First-principles data

At the r2SCAN meta-GGA level, ScSbSe3 [P21/m] shows an elastic Debye temperature of 187.9 K.

According to DFT (PBEsol), Mn2SnO4 [Cmmm] has a lowest optical phonon at the zone centre (negative if imaginary) of -32.86 cm⁻¹.